First-principles data

Calculations on the reaction O-H* + SiMe2(C2H4CF3)(NMe2) → O-SiMe2(C2H4CF3)* + HNMe2 (SiMe2(C2H4CF3)(NMe2) = (dimethylamino)dimethyl(3,3,3-trifluoropropyl)silane) on amorphous HfO$_{2}$ film surface with an areal OH density of 6.7/nm² (lateral cell area: 1.19 nm²) with r2SCAN+rVV10 (remark: one patch of a glass that a learned potential made) yield a minimum possible magnitude of the transition state's imaginary frequency of 74 cm⁻¹ and a zero-point energy correction to the transition-state energy relative to the separated reactants of 0.14 eV. Calculations on the reaction Ru(C6H6)(chd·H)* + H2 → Ru(chd·H)(H2)* + C6H6 (with the co-reactant's H-H bond parted) on amorphous WO3 with 4.1 OH per nm² (a model of tungsten's native oxide), carrying the product of O-H* + Ru(C6H6)(chd) → O-Ru(C6H6)(chd·H)* (1.46 nm² cell) with r2SCAN+rVV10 (remark: an unconfirmed saddle; one patch of a glass that a learned potential made) yield a minimum possible magnitude of the transition state's imaginary frequency of 38 cm⁻¹. Calculations on the reaction Mo(PhEt)2 → MoC8H10(H)* + C8H10* (addition of the surface's O-H to its PhEt ligand and its Mo, with what it took from the surface in brackets, in which further bonds part too; Mo(PhEt)2 = bis(ethylbenzene)molybdenum) on TiN(111) with a full monolayer of O at the next-layer N lattice sites and 1/3 ML H bonded to O (lateral cell area: 1.62 nm²) with r2SCAN+rVV10 yield a minimum possible magnitude of the transition state's imaginary frequency of 1358 cm⁻¹ and a zero-point energy correction to the transition-state energy relative to the separated reactants of -0.14 eV. Calculations on the reaction O-H* + SiHCl3 → O-SiHCl2* + HCl on amorphous Al$_{2}$O$_{3}$ film surface with an areal OH density of 7.2/nm² (lateral cell area: 1.11 nm²) with r2SCAN+rVV10 (remark: one patch of a glass that a learned potential made; other bonds change too; the slab has a lower form) yield a minimum possible magnitude of the transition state's imaginary frequency of 123 cm⁻¹.